Calculated properties

When a Si vacancy near the interface of HfO2/SiO2 on Si(001) (3.0 Å into the Si from interface 1, the upper (001) face of Si against SiO2, at a site bonded to 4 Si) is calculated with HSE06 hybrid DFT (remark: one site in one model; a nearby site is lower; a lower state of another sort isn't counted; not converged with the cell's size; this method missed its lab check; includes rebonding), the vertical level above valence band of Si (charge -1 to -2) is 1.21 eV, the relaxation energy after the vertical transition (charge -1 to -2) is 0.26 eV, the vertical level above valence band of Si (charge -2 to -1) is 0.61 eV, the relaxation energy after the vertical transition (charge -2 to -1) is 0.34 eV and the mass-weighted displacement ΔQ between the charge states (-1/-2) is 7.1 amu^½ Å.
When a Si vacancy near the Al2O3/Si(001) interface (8.6 Å into the Si from interface 2, the lower (001) face of Si against Al2O3, at a site bonded to 4 Si) is calculated with HSE06 hybrid DFT (remark: one site in one model; one charge is only metastable; a nearby site is lower; a lower state of another sort isn't counted; this method missed its lab check), the vertical level above valence band of Si (charge +2 to +1) is -0.08 eV, the relaxation energy after the vertical transition (charge +2 to +1) is 0.16 eV, the vertical level above valence band of Si (charge +1 to +2) is -0.42 eV, the relaxation energy after the vertical transition (charge +1 to +2) is 0.18 eV and the mass-weighted displacement ΔQ between the charge states (+2/+1) is 3.6 amu^½ Å.
We ran HSE06 hybrid DFT on vacant O site near the junction of SiO2 with the (110) surface of Si (interface 2, depth 3.4 Å into a-SiO2, 2 silicon neighbors) (remark: one site in one model; a metastable level; the carrier is trapped on other atoms nearby; its rebonding leaves an atom further out short of a bond; this method missed its lab check) and found that its vertical level above valence band of Si (charge +1 to +2) is 0.25 eV, its relaxation energy after the vertical transition (charge +1 to +2) is 0.17 eV and its mass-weighted displacement ΔQ between the charge states (+2/+1) is 2.8 amu^½ Å.